First-principles data

rhombohedral sodium yttrium indium iodide (NaYIn₂I₆) (R3, No. 146) by mTASK (remark: doubtful) => m_e* 1.93 m0
ZrTi2S2Se4 (C2) by PBEsol (remark: doubtful: it includes the strain energy of another functional's geometry) => heat of formation -1.3 eV atom⁻¹
orthorhombic zirconium hafnium nitride (ZrHfN₂) (Pmmn, No. 59) by r²SCAN => crystallographic density D_x 10.49 g/cm³, mean nearest-neighbour distance 2.241 Å, cell parameter a 3.210 Å, b lattice parameter 4.549 Å, lattice parameter c 6.456 Å, average of the 6 shortest interatomic distances from the Hf site 2.248 Å
rhombohedral chromium nitride (Cr₃N₂) (R3̄m, No. 166), lattice fixed to that of Mo₃N₂ by r²SCAN+rVV10 => electronic density of states near the Fermi level (within about 0.2 eV) 1.008 states/eV per atom